{"formula": "TaN(10-11) surface reaction Ta(NH)F3* → TaNF3* + H* (ε phase, N-terminated slab)", "xc": "harmonic transition-state theory on rev-vdW-DF2", "remark": "this method missed its lab check on barriers", "log10(k_f/s⁻¹) at 200 °C": 5.6, "log10(k_f/s⁻¹) at 300 °C": 6.9, "log10(k_f/s⁻¹) at 400 °C": 7.9, "log10 k_b (s⁻¹ per site, unit coverages) at 300 °C": -0.9}
{"formula": "InGaZnO4", "sg": "P2/m", "case": "O vacancy defect next to a Si dopant on a Ga site, cation-ordered structure, O site coordinated by 2 Ga + 2 Zn, average distance 1.99 Å, total magnetic moment 1 μB for q = +2 and 0 μB for q = +1, metastable configuration for q = +2", "xc": "HISS + one-dimensional multiphonon theory with HSE06 coupling", "remark": "one charge is never the lowest (negative U); the pair isn't bound at some charges; other routes probably dominate; depends on where the coupling is taken; such values missed their lab check badly, and real capture can be far faster", "direct multiphonon-emission cross section for valence-band hole capture at 300 K, q = +1 [cm²]": 1.2e-21}
{"formula": "bare α-Al2O3(0001)", "case": "surface Al atom (bonded to 3 O, and to Cl of the adsorbate; 0.3 Å above the adsorbate-free surface's top heavy atom) beside intact adsorbed BCl3, coverage 0.73 per nm²", "xc": "HSE06 ΔSCF on r²SCAN+rVV10 geometries", "remark": "its lab check passed, but had no case like this; its calibration, in a metal, may not carry over; at best metastable, as a reacted form is lower; a bond of the surface opens", "aluminum 2p3/2 ionisation energy referred to the adsorbate-free surface's vacuum level after calibration against a single measured line [eV]": 78.92}
{"formula": "2-atom cluster of nickel on an α-cristobalite SiO2(101) slab terminated with 4.9 single silanols nm⁻²", "case": "no chemical reaction with the support", "xc": "rev-vdW-DF2", "remark": "the same calculation in r2SCAN+rVV10 missed its lab check; may include a change of the surface itself; rests on an intact structure that is metastable against reacting with the surface", "energy of the heaped or upright form less the flat-lying form [eV]": -0.16}
{"formula": "bixbyite In2O3", "sg": "Ia-3", "case": "Ni dopant on an In site, 6-fold O-coordinated In site, mean distance 2.18 Å, total magnetic moment 0 μB for q = +1 and 1 μB for q = 0", "xc": "DFT-r2SCAN", "mass-weighted lattice relaxation ΔQ between the +1 and 0 charge states [amu^½ Å]": 2.03, "maximum atomic displacement between charge states +1 and 0 [angstrom]": 0.23}
{"formula": "an adlayer of atomic O on Si-terminated ZrSi2(021) (axes c < a < b)", "case": "0.92 nm² cell", "xc": "RPBE//rev-vdW-DF2", "remark": "not checked against measurements", "average formation energy per adsorbed species at 1.1 per square nanometre, relative to O2 in the gas phase [eV]": -3.43, "average formation energy per adsorbed species at 4.4 per square nanometre, relative to O2 in the gas phase [eV]": -3.30}
{"formula": "pristine Cu(111)", "case": "reaction Hf(NMe2)4 → C8H23HfN4* + H* (by C-H scission; Hf(NMe2)4 = tetrakis(dimethylamido)hafnium) at a full inhibitor layer of hexanethiol (bound by HexSH → C6H13S* + ½ H2; 6.1 per nm²), 1.48 nm² of surface per supercell", "xc": "optB88-vdW//r²SCAN+rVV10", "remark": "not checked against measurements; a surface atom is drawn up, over an unknown barrier; an inhibitor lifts off the surface, over an unknown barrier; from a constrained structure, not a true saddle; includes a rearrangement of the surface", "ΔE‡ relative to the separated reactants [eV]": 3.02, "transition-state energy relative to the adsorbed state [eV]": 3.65}
{"formula": "conversion of HF and SiHF3 to SiF4 and H2 in an aqueous medium", "case": "1 M undissociated species in pure water, implicit solvent only", "xc": "LC-ωPBE-D3(BJ)/SMD//B3LYP-D4", "remark": "checked against only a few measurements; the continuum hydrates HF too weakly", "reaction Gibbs energy Δ_rG at 25 °C [kJ/mol]": -90.4}
{"formula": "an O vacancy with added H near the interface of amorphous Al2O3 on amorphous SiO2", "case": "1.2 Å into the amorphous Al2O3 from interface 1", "xc": "DFT-HSE06", "remark": "one site in one model; a metastable level; this method missed its lab check", "defect level (0/-1) above E_V of a-Al2O3 [eV]": 3.55}
{"formula": "3L InSe (AbbA BccB CaaC)", "case": "stacking written from the bottom layer up, anion sites capitalized, field-effect doping with two symmetric gates, 300 K electronic temperature, no relaxation upon doping", "xc": "r²SCAN+rVV10", "remark": "not checked against measurements", "fraction of holes in layer 1 from the bottom at p = 0.3×10¹³ cm⁻²": 0.26, "fraction of holes in layer 2 from the bottom at p = 0.3×10¹³ cm⁻²": 0.49, "fraction of holes in layer 3 from the bottom at p = 0.3×10¹³ cm⁻²": 0.25, "fraction of carriers in layer 1 from the bottom at an electron density of 0.3×10¹³ cm⁻²": 0.29, "fraction of carriers in layer 2 from the bottom at an electron density of 0.3×10¹³ cm⁻²": 0.40, "fraction of carriers in layer 3 from the bottom at an electron density of 0.3×10¹³ cm⁻²": 0.32}
{"formula": "aqueous ligand substitution [Hf(OH)4(H2O)2] + CH2O2 → [Hf(CHO2)(OH)3(H2O)2] + H2O", "case": "ligand, in any protonation state: formate", "xc": "ωB97M-V/C-PCM//B3LYP-D4 with no outer waters", "remark": "not checked against measurements, and ωB97M-V/SMD's mean absolute error on binding constants is 8.1 log units", "log K value for the reaction at 25 °C": 6.3}
{"formula": "diamond cubic Si", "case": "O interstitial next to substitutional C, charge 0, Cs symmetry, atom: the defect's O, with 2 Si as neighbours", "xc": "DFT-r2SCAN", "∠(Si–O–Si) [deg]": 161}
{"formula": "clean Si(001)-(2×1) surface with one P substituted just below the reaction site", "case": "reaction SiH2Cl2(g) → SiHCl2* + H* (dissociative adsorption) at the two atoms of one dimer (bare Si and bare Si), slab model with a 2.36 nm² lateral cell", "xc": "r²SCAN+rVV10", "bond distance of the new Si-Si bond in the product state [angstrom]": 2.33, "d_H-Si (new bond, final state) [angstrom]": 1.49}
{"formula": "rutile TiO2", "case": "Zn dopant on a Ti site, charge 0, atom: Zn with 5 O at 1.97 to 2.04 Å, part of the defect", "xc": "PBEsol ΔSCF on r²SCAN geometries", "remark": "such values missed their lab check, which had only other elements", "ΔE_B(Zn 2p) relative to Zn_Ti (q = -2) [eV]": 0.33}
{"formula": "an As dangling bond (backed by two Ga) near the interface of Al2O3 on As-terminated GaAs(001)", "case": "0.7 Å into the GaAs from interface 1, the upper As-terminated (001) face of GaAs against Al2O3, total charge +1, reaction: As-H + H in a bond of the channel → bare As + H2", "xc": "r²SCAN + harmonic transition-state theory", "remark": "one path at one site in one model; the bonds that change differ from those named; an end point may not be fully relaxed; a higher saddle may be missing; more than one step, with one saddle converged; only H's modes are counted, with one too many at the saddle; no tunnelling; not checked against measurements", "H/D KIE for the reverse step at 125 °C": 1.5, "H/D KIE for the reverse step at 400 °C": 1.4}
{"formula": "reaction Ir(C2H4)2(acac)* + O* → Ir(C2H4)2* + CH3C(O)2CHC(CH3)O* on Ir(111)", "case": "acac: acetylacetonate", "xc": "r²SCAN+rVV10//rev-vdW-DF2", "remark": "this method puts whole depositions too far uphill", "reaction energy at infinite separation of the adsorbed species [eV]": -0.46}
{"formula": "bare Mo(110)", "case": "reaction SiH3(NiPr2) → C6H16NSi* + H* (by C-H scission; SiH3(NiPr2) = (diisopropylamino)silane), 1.12 nm² cell, gas at 10 Pa", "xc": "transition-state theory on optB88-vdW//r²SCAN+rVV10", "remark": "r2SCAN+rVV10 missed its lab check on sticking probabilities; assumes that the H is carried off; with estimated vibrations", "lg(r_net / s⁻¹) per site, competing pathways excluded, T = 150 °C": 3.8, "lg(r_net / s⁻¹) per site, competing pathways excluded, T = 250 °C": 4.3, "lg(r_net / s⁻¹) per site, competing pathways excluded, T = 350 °C": 4.3, "lg(r_net / s⁻¹) per site, competing pathways excluded, T = 450 °C": 4.2}
{"formula": "the gas-phase reaction Al(CH2CHCH2)(N(CH3)2)2 → Al(N(CH3)2) + CH3N(CH3)CH2CHCH2", "xc": "r²SCAN-D4//PBE0-D3(BJ)", "remark": "the same calculation in ωB97M-V missed its lab check on main-group barriers; the saddle lies below the separated products", "activation enthalpy at 298 K (one step) [kJ/mol]": 157.5}
{"formula": "wurtzite GaN with Zn on 8.33% of the cation sites and Nb on 4.17% of the cation sites", "case": "stress-free, one quasi-random Ga42Zn4Nb2N48 cell", "xc": "r²SCAN+rVV10", "remark": "this method missed its lab check", "in-plane optical dielectric constant (perpendicular to c)": 5.67, "ε∞ (E ∥ c)": 5.85}
{"formula": "unsupported (210) nanosheet comprising 3 cationic layers of antipolar Pbca-ZrO2", "case": "Miller indices referred to a 10.1 × 5.3 × 5.1 Å cell, clean surface", "xc": "r²SCAN+rVV10", "remark": "not checked against measurements", "bulk energy of the parent phase with respect to monoclinic P21/c bulk [meV per cation]": 21.0}
{"formula": "4H-SiC (P63mc) with Ge on 0.781% of the C sites (3.8×10²⁰ cm⁻³)", "case": "periodic array of neutral dopants, site beside 4 Si (quasi-cubic), at the undoped r2SCAN lattice, site symmetry 3m, no spin-orbit coupling", "xc": "TASK on r²SCAN geometries", "remark": "not checked against measurements; another form is close in energy, and other methods may prefer it", "scattering potential of the dopant for conduction electrons (product of cell volume and r.m.s. matrix element, wave vector change 1.18 Å⁻¹, 0.00 eV from the band edge) [eV Å³]": 15}
{"formula": "amorphous gallium-zinc oxide (1:5 Ga:Zn)", "case": "Zn atom (bonded to 3 O; 3.89 Å from the defect) at an O vacancy holding one H (charge +1; as H on metal; the missing O was bonded to 4 Zn; nearest metals Zn at 1.7 Å, Zn at 2.1 Å, Zn at 2.8 Å, Zn at 3.2 Å and Zn at 3.6 Å)", "xc": "HSE06 on r²SCAN geometries", "remark": "such values missed their lab check; a learned potential made the glass; includes a lasting rearrangement of the glass", "⁶⁷Zn quadrupolar coupling constant C_Q [MHz]": 51.9}
{"formula": "SiClF* dissociation to SiF* + Cl* on Ni-terminated δ-Ni2Si(100) (cell axes ordered b < a < c)", "xc": "rev-vdW-DF2", "remark": "this method missed its lab check", "activation energy from the adsorbed reactant [eV]": 0.15}
{"formula": "Pca2₁ Hf0.5Zr0.5O2 with an uncompensated oxygen-vacancy concentration of 6.25% of the O sublattice", "case": "zero stress, one Hf16Zr16O60 special quasirandom structure (SQS)", "xc": "DFT (LDA)", "remark": "not checked against measurements", "computed band gap (counting any defect levels) [eV]": 1.2}